compound, symmetry, case, method, result
cubic perovskite lead titanate, -, -, r2SCAN, electron DOS mass 5.92 m_e; hole DOS mass 1.13 m_e; closest approach in energy of the next band to the lowest conduction band in the vicinity of the CBM 0.00 eV; lightest principal electron mass 0.76 m_e; effective electron mass mn* in the direction of largest mass 0.76 m_e; energy separation between the CBM and the opposite-spin conduction band edge 0.00 eV
Gd3Zn11, Immm, -, r2SCAN, magnetic moment 1.6 μB per atom
ZnBeSi2P4, "I-4, No. 82", -, r²SCAN's harmonic phonons, "band-gap ZPR (fixed lattice, r2SCAN phonons) -85 meV; band gap renormalization at room temperature (fixed lattice, r2SCAN phonons) -136 meV"
ordered TiGe0.75Si0.25, "P21/m, No. 11", (014) surface plane, RPBE, energy of nitrogen adsorption with the revised Perdew–Burke–Ernzerhof (RPBE) functional -0.96 eV
Rh2LiSi2, "P4/mbm, No. 127", -, PBEsol, bulk modulus B 181 GPa
MnDyGe, "Pnma, No. 62", -, r2SCAN, average energy of a set of vacancies 1.74 eV
Cd2SrAs2, "P-3m1, No. 164", -, r²SCAN+rVV10, cell volume per atom 25 Å^3/atom
WNbO5, "C2/c, No. 15", "(11-2) surface plane, differently terminated", r2SCAN, surface energy σ 0.6 J/m^2